Compound; Symmetry; Case; Functional; Result
Pd2AgSn4; R-3m; (10-11) surface, 3.7 Å film; DFT (r2SCAN); E_vac − EF 4.4 eV
Na3Bi; P-3c1, #165; -; hybrid DFT (HSE06); volume 31 Å^3/atom
Ca3Mg4; P63/m; neutral Ca vacancy, 28-atom cell; AM05; density of states within about 0.4 eV of the Fermi energy 0.791 states/eV per atom
W2Si; Fddd, #70; -; DFT (PBEsol); volume 14 Å^3/atom